formula  system  method  centre-to-ligand Co–H distance [Å]  center-to-ligand d_min(Co–C) [Å]  longest Co(center)–C(ligand) distance [Å]  H-Co-cod angle [degrees]
gaseous CoH(cod)⁻  doublet, anion of: (1,5-cyclooctadiene)hydridocobalt  ωB97X-D3(BJ)  1.680  2.013  2.044  148